Simulation summary

Task: estimate the DFT (r2SCAN) result for a Ga atom (bonded to 4 O; 3.85 Å from the defect) at an O vacancy (charge +2; the missing O was bonded to 2 In and 2 Zn; nearest metals In at 2.0 Å, Zn at 2.2 Å, Zn at 2.3 Å, Ga at 3.4 Å and Ga at 3.8 Å) in low-density a-InGaZnO$_{4}$ (ρ = 5.24 g/cm³) (remark: such values missed their lab check; a learned potential made the glass; includes a lasting rearrangement of the glass).
Answer: C_Q(⁷¹Ga) 22.6 MHz and quadrupolar asymmetry parameter η$_{Q}$ 0.63